DFT results

(111) surface of germanium with every outermost atom terminated by a single hydrogen atom, etch step (*Ge)SiI3 + I2(g) → *GeI + SiI4(g) (I2 breaking the last Si-Ge back bond), 1.25 nm² supercell; r²SCAN+rVV10; r(Ge–I) (newly formed bond, product): 2.57 Å